Computed values

At the RPBE ΔSCF on r2SCAN+rVV10 geometries level, a C atom (bonded to 2 H and 2 C; one of 2 alike) of intact adsorbed trimethyl(pyrrolidino)silane on bare Cu(111) surface (adsorption density 0.67 nm⁻²) (remark: its lab check passed, but had no case like this) shows a C 1s binding energy (referenced to the Fermi level, calibrated to one measured line) of 284.76 eV.
According to r2SCAN on r2SCAN+rVV10 geometries, a C atom (in C10H14IrO4; bonded to O and 2 C; C-O 1.25 Å, C-C 1.42 to 1.52 Å; one of 2 alike) of the adsorbed product of the step O-H* + Ir(acac)3 → O-Ir(acac)2* + Hacac on hydroxyl-covered (0001) face of alpha-Al2O3 bearing 15.3 bridged OH groups per square nanometre (adsorption density 0.73 nm⁻²) (remark: the product may have lower forms) has a ground-state Bader charge of C of 0.90 e, a Q_Bader of C (final state, incl. core-hole charge) of -0.30 e, a Bader electrons gained by the adsorbate upon core-hole creation (overestimates the charge transfer) of 0.19 and a range of initial-state C 1s core-level shifts among like atoms (max − min) of 0.15 eV.
According to r2SCAN, a vacancy–P defect pair (Va_Ga–P_N) in α-gallium mononitride (total magnetization (μB): 1 for q = 0, 0 for q = -1) (remark: the same atoms are lower as another defect; it has rearranged away from the named sites; one charge would lose its carrier to a band; this method missed its lab check) has a (0/-) acceptor level above the valence band of 2.69 eV and a (0/-) acceptor level below the conduction band of -0.33 eV.
According to ωB97M-V/C-PCM//B3LYP-D4, the aqueous oxidation of the Si-H bond of SiH-H on an edge of a ten-atom cage cut from silicon and capped with H, as on a (100) face (a cluster model of silicon) by ClO⁻ (multistep oxidation in 1 M etchant with 3 extra explicit solvent waters) (remark: this method missed its lab check; the change with temperature is unreliable; only the oxidant's O transfer was searched, and its Cl transfer may be much faster) has a log10 of the per-bond transition state theory rate in s⁻¹ at 80 °C in 1 M etchant of -1.8.